First-principles data

Formula; Space group; Case; Method; Remark; Formation energy change ΔE_form at the VBM for defect charge -3 and a +1.5% hydrostatic change in cell volume [meV]; Strain-induced shift in formation energy under +2% in-plane biaxial strain on (001), q = -3, EF = E_VBM [meV]; E_form(ε = +1%) − E_form(ε = 0), uniaxial σ ∥ [100], q = -3, EF = EV, lowest-energy orientation [meV]
anatase TiO2; I41/amd; Mg on Ti's site next to Y on Ti's site, in its lowest form at each charge; HSE06; "an unsure charge correction; the pair may not be bound; not checked against measurements"; -397; -751; -151